r²SCAN+rVV10 with HSE06 band edges predicts that v_Sr in SrIn₂Se₄ [Fddd, orthorhombic] (crystallographic site 8b, atomic coordinates (0.12, 0.12, 0.62)) has a ZPL (e⁻ capture at q = -1) of 1.69 eV, a lattice relaxation energy for electron capture by the -1 charge state of 0.47 eV, a ⟨ħω⟩ (e⁻ capture, initial q = -1) of 16 meV, a lower bound on the Huang–Rhys factor S for electron capture in charge state -1 of 29.3, a classical barrier height Eb for radiationless electron capture at defect charge -1 of 0.78 eV and an emission maximum assuming radiative electron capture by a center of charge -1 of 1.21 eV.

r²SCAN+rVV10 on a learned potential's paths gives Zn migration by the vacancy mechanism in CdZnTe2 [P-4m2] (charge: 2, path: the easiest) an energy barrier E_mig for migration confined to the ion's own sites of 1.30 eV.

r²SCAN+rVV10 with HSE06 band edges gives v_As in MgBeSn₂As₄ [I-4, tetragonal] (in the growth limit that most favours this defect) an E_form at the VBM (q = +1) of 1.47 eV, an E_form at the VBM (q = 0) of 1.62 eV and an E_form at the VBM (q = -1) of 2.10 eV.

r²SCAN gives the eta-Ta₂N₃ (101) surface (outermost layer N, subsurface N and N) a mean of the two principal surface stresses (tension positive) of -0.6 N/m.